Task: estimate the DFT-PBEsol result for MgTaIr₂ (P4/mmm).
Answer: B0 177 GPa

Q: What does MACE-MPA-0 (machine-learned potential) give for CaSb₂ZrO₆ (R3)?
A: The B0 is 47 GPa.

Q: What does DFT (r2SCAN) give for ordered Hf₀.₇₅Zr₀.₂₅H₂ (I4/mmm)?
A: The B0 is 153 GPa.

Task: estimate the DFT-PBEsol result for Y₂Rh₃Al (R3̄m).
Answer: B0 142 GPa

Task: estimate the DFT-PBEsol result for YLu₃C₂F₄ (Cm).
Answer: B0 30 GPa

Task: estimate the MACE-MPA-0 (machine-learned potential) result for RbSnAs (R3m).
Answer: B0 24 GPa

Q: What does SevenNet-0 (machine-learned potential) give for YNiP₂ (I4̄m2)?
A: The B0 is 112 GPa.

Q: What does DFT-PBEsol give for Zr₃SnO₈ (Immm)?
A: The B0 is 206 GPa.

Task: estimate the PET-MAD-S 1.6 (machine-learned potential) result for Ca₄TeO₃ (Pm3̄m).
Answer: B0 68 GPa

Q: What does PET-OMat-S+D3(BJ) (machine-learned potential) give for AsSeI (P3m1)?
A: The B0 is 25 GPa.

Q: What does DFT-PBEsol give for ordered Hg₀.₂Zn₀.₈S₀.₆Se₀.₄ (R3m)?
A: The B0 is 67 GPa.

Task: estimate the DFT-PBEsol result for V₃WRu₂ (P4/mmm).
Answer: B0 272 GPa